In the lab, unstrained CdTe (F-43m) shows a band gap of 1.5 eV (bulk). Calculations on zinc blende CdTe (No. 216) (-1.6% uniaxial strain along [001]) with PBE yield a computed band-gap energy of 0.58 eV.